Computed values

Within ωB97X-D3(BJ), gaseous Hf(OSi(NH2)3)(MeCp)(CH3)2 is found to have an electric dipole moment of 1.95 D.